{"formula": "Pb7S2Se5", "sg": "C2/m", "case": "I substituting for S, 1 in 6", "xc": "PET-MAD-S 1.6 (machine-learned potential)", "substitutional energy [eV]": 0.47}
{"formula": "HfK₂H₆(101̄0) surface", "sg": "No. 189", "case": "thickness t = 5.4 Å", "xc": "r2SCAN", "surface energy γ [J m-2]": 0.47}
{"formula": "TlGeVCl₆", "sg": "No. 149", "xc": "PBEsol+DMFT", "maximum dynamically screened moment of a d shell in the paramagnetic state [Bohr magnetons]": 2.025, "largest equal-time local magnetic moment of any d shell [Bohr magnetons]": 2.240}
{"formula": "MoNbSe₂Te₂", "sg": "No. 187", "case": "Cl_Te, on 1 of 8 sublattice sites", "xc": "r²SCAN+rVV10", "remark": "doubtful: the cells may differ in a second way, such as a distortion that only some of them made, so their differences needn't come from the stated change", "DOS near EF (about ±0.4 eV) [states/eV per atom]": 0.378}
{"formula": "ZrNi2Cu", "sg": "I4/mmm", "case": "(100) surface, 5.7 Å film", "xc": "LDA", "DOS near EF (about ±0.2 eV) [states/eV per atom]": 0.967}
{"formula": "ordered Zr₃Ga₀.₅Al₀.₅", "sg": "No. 187", "case": "neutral V_Zr (site 2 of 2), 24-site supercell", "xc": "r2SCAN", "mean outward relaxation of the nearest neighbours around the defect [Å]": -0.060, "largest atomic shift in the host crystal [Å]": 0.253}
{"formula": "YMgGe", "sg": "No. 139", "xc": "AM05", "stiffness matrix element C33 [GPa]": 159.6, "stiffness matrix element C44 [GPa]": 45.58, "Poisson's ratio (Voigt–Reuss–Hill average)": 0.194, "longitudinal sound speed in the polycrystalline material [km/s]": 5.494, "vt (polycrystal) [km/s]": 3.384, "Debye temperature from elastic constants [K]": 397.3}
{"formula": "PdPt₂Ge₄(112̄0) surface", "sg": "No. 166", "case": "thickness t = 7.9 Å", "xc": "r²SCAN+SOC", "remark": "doubtful: it includes the strain energy of another functional's geometry", "surface energy γ [J m-2]": 0.99}
{"formula": "Al₃ZnSc₃Ge₂", "sg": "No. 157", "case": "neutral Alᵢ, 27-atom supercell, referenced to the pure elements", "xc": "PET-OMAD-S (machine-learned potential)", "defect formation enthalpy ΔHf [eV]": 3.63}
{"formula": "LaSrTeSe(112̄0) surface", "sg": "No. 160", "case": "thickness t = 11.0 Å", "xc": "r²SCAN+rVV10", "surface energy γ [J m-2]": 0.89}
{"formula": "MgMnRhPt", "sg": "F-43m", "case": "(110) surface, 6.5 Å film", "xc": "PBEsol", "average nearest-neighbor distance [Å]": 2.584, "extent of the slab's atomic coordinates along the surface normal [Å]": 4.909, "smallest interatomic separation [Å]": 2.526}
{"formula": "PdCoLaP₂", "case": "slab cut parallel to the (110) plane, ~8 Å slab cut parallel to {100} of the tetragonal parent structure, with Ni occupying the outermost Co sites", "xc": "HISS", "DOS near EF (about ±0.2 eV) [states/eV per atom]": 0.345}